Calculated properties

1. amorphous InZnO_x (In/Zn = 5/1), In atom (with a share of the trapped electrons; neighbours O at 2.16, 2.18, 2.18, 2.27 and 2.30 Å; nearest metal In at 3.08 Å; 2.84 Å from the defect) at interstitial H (charge -1; as a hydroxyl; nearest metals In at 2.7 Å, In at 2.8 Å, In at 2.8 Å, In at 2.8 Å and In at 2.9 Å): HSE06 on r2SCAN geometries (remark: such values missed their lab check, which had only other elements; a learned potential made the glass; metals trap two of the electrons, and in HSE06 such forms are almost never as stable as charge +1; includes a lasting rearrangement of the glass) quadrupole coupling constant C_Q of ¹¹⁵In 134 MHz, electric field gradient asymmetry parameter 0.68
2. molybdenum phosphide MoP [P6̄m2, no. 187], suspended (0001)-oriented film, 1.11 nm in thickness,, 7 atomic layers, both faces Mo-terminated, with 5.5 F atoms/nm² adsorbed in an ordered layer on the top face, 300 K, current along [1-100]: PBEsol + non-self-consistent spin-orbit coupling on rescaled r2SCAN geometries (remark: not checked against measurements; functionals differ widely on its moments) ballistic conductance normalised to width 9.17 G₀/nm, ballistic conductance per unit cross-sectional area 0.643 ×10¹⁵ S/m², ballistic G/A as a fraction of the bulk value 1.04, (σ/τ)/(σ/τ)_bulk at equal constant τ 0.461, ballistic conductance normalized to the clean-film value in the same crystallographic direction 0.937
3. HfO₂/SiO₂ dielectric stack on the (001) surface of Si₀.₇₅Ge₀.₂₅ constrained in plane to the Si lattice constant, Ge atom (bonded to 2 Si at 2.36 to 2.38 Å, 1 Ge at 2.44 Å and 1 Sb at 2.63 Å; bonded to the added Sb; 1.8 Å into the Si0.75Ge0.25 from the Si0.75Ge0.25/SiO2 interface at the channel's lower face) at a Si dangling bond (backed by two Ge and one O) with Sb in place of the Si (charge 0; at the Si0.75Ge0.25/SiO2 interface at the channel's lower face) in a stack: r2SCAN ΔSCF on HSE06 geometries (remark: atoms' shifts narrowly missed their lab check; one small model of the interface; the alloy is an ordered stand-in) Ge 2p core-level shift relative to the same atom in the defect-free structure 0.06 eV
4. gaseous Ti(NH2)2(NMe2), name: diamido(dimethylamido)titanium: ωB97M-V//ωB97X-D3(BJ) ΔE for cation relaxation from the neutral equilibrium structure -0.25 eV
5. low quartz (SiO₂), Mg_Si-C_Si associate, charge -2, C1 symmetry, local vibrational mode: the highest of 4, mainly a stretch of O-C: DFT-r2SCAN proportion of the vibrational mode's kinetic energy localised on the carbon of the defect 0.55, squared amplitude of the normalised mass-weighted eigenvector on one O atom at a distance of 1.27 Å from the defect C 0.38, angle between the c axis and the displacement of the defect C atom 40 °
6. gaseous AlMe(NMe3)⁺, doublet, cation of: methyl(trimethylamine)aluminium: ωB97X-D3(BJ) r(Al-C) (center to ligand) 1.945 Å, distance between the aluminum and nitrogen atoms 2.020 Å, C-Al-N bond angle 111 °
7. interstitial O in amorphous InGaZnO4 of low density (5.24 g/cm³), at a site where it rests at charge 0 as a peroxide ion, with O bonded to Ga at 1.94 Å, Ga at 1.97 Å, and O bonded to Zn at 1.97 Å, In at 2.34 Å: DD-PBE0 (remark: a learned potential made the glass; not checked against measurements, and a related check on crystals missed; a single hole may be bound too weakly; one site in one model; includes a lasting rearrangement of the glass) effective correlation energy U -0.20 eV
8. B₂H₆ on unpassivated MgO(100), coverage 0.71 per nm², intact: r2SCAN+rVV10 (remark: at best metastable, as a reacted form is lower in r2SCAN+rVV10) net atoms-in-molecules (Bader) charge on the adsorbate -0.05 e, adsorption-induced change in vacuum level, ΔE_vac -0.04 eV
9. Pb solute occupying a host-atom site in the Σ5 (210)/[001] symmetric tilt GB of fcc Cu, one Pb atom per 0.14 nm² of boundary, pulled along its normal at 0 K with the lateral lattice held, 30-site bicrystal 3.6 Å across at its narrowest with boundaries 12 Å apart, strain counted from the clean bicrystal's length: DFT-r2SCAN (remark: not fully relaxed) max. cavity radius r_max (to nearest nucleus, ε = 21%) 2.6 Å, largest lateral slip between neighbouring atoms (at 21% strain) 2.7 Å
10. clean (0001) face of Al₂O₃ in the alpha phase, surface Al atom (bonded to 3 O, and to O of the adsorbate; 0.2 Å above the adsorbate-free surface's top heavy atom) beside intact adsorbed N2O, coverage 0.73 per nm²: r2SCAN+rVV10 minimum Al–O bond length 1.70 Å, maximum bond distance r_max(Al–O) 1.71 Å, Al–O bond length to the adsorbate 2.04 Å
11. (2×1) Si(100) with H on every dimer atom, one each, etch step (*Si)2SiCl2 + HCl(g) → (*Si)SiCl3 + *SiH (HCl breaking the Si-Si back bond; once the site has reacted with 1 HCl), 1.18 nm² cell: HSE06-D3(BJ)//r2SCAN+rVV10 (remark: r2SCAN+rVV10 missed its lab check on barriers; a higher saddle may lie on the way; a lower path may exist; other bonds change too) Ea from the adsorbed state 1.91 eV, transition state energy with respect to the separated reactants 1.70 eV, Ea,rev (from an intermediate) 1.40 eV
12. SiO2 on 4H-SiC(11-20), Si atom (bonded to 4 C at 1.78 to 1.90 Å; bonded to the added C; 5.1 Å into the 4H-SiC from the interface) at interstitial C (charge 0; spin moment 2 μB; 6.4 Å into the 4H-SiC from the interface) in a stack: r2SCAN ΔSCF on HSE06 geometries (remark: atoms' shifts narrowly missed their lab check; one small model of the interface; the mean of any spin-split line; the frozen core made Si's shifts 12% too large in test molecules) Si 2p core-level shift relative to the mean binding energy inside defect-free 4H-SiC -0.35 eV
13. the fourth transition state in the aqueous cleavage of the Si-N bond of Si(NH2)3-NHSiH3 (a cluster model of silicon nitride) by water (helped by H2PO4⁻), 3 further explicit waters, etchant at 1 mol/L, associative path; at this point: Si-N breaks: B3LYP-D4/C-PCM internuclear distance of the scissile Si–N bond to the leaving group 2.898 Å, imaginary-mode frequency νi (magnitude) 54 cm^-1
14. amorphous SiO2 with one OH group to six Si (modelled as Si36O75H6), reaction Si-OH + HF → Si-F + H2O of one molecule with one Si-OH bond, at one 1.61 Å bond picked as typical, with the attacked Si bonded to 4 O, and the leaving O to 1 H and 1 Si at an angle of 119° to the bond: r2SCAN+rVV10 (remark: not checked against measurements; the glass is a bond-switching model) E(pre-reaction complex) − E(empty glass) − E(free molecule) -0.43 eV
15. Ca-Ga compound Ca₃Ga₅ [Cmcm, no. 63], r2SCAN structure, axes a < b < c: PBEsol + Boltzmann transport with a constant mean free path (remark: the same calculation in r2SCAN missed its lab check; so anisotropic that a polycrystal's value can lie far from the mean) nH(295 K) from the magnitude of the mean Hall coefficient 1.10 ×10²² cm⁻³, μ_Hall/ℓ (T = 295 K, MFP ℓ in nm) 1.84 cm²/Vs
16. asymmetric Σ75 boundary between bcc Mo grains with (3 4̄ 0) and (2 1̄1 10) boundary planes, misorientation 52.2°, with an interstitial N atom, site ranked 76 of 147 from the most stable by a learned potential, 0.67 solute atoms per nm²: DFT-PBEsol (remark: not checked against measurements) segregation energy vs. lowest-energy bulk site in Mo (E_seg < 0: bound) -0.93 eV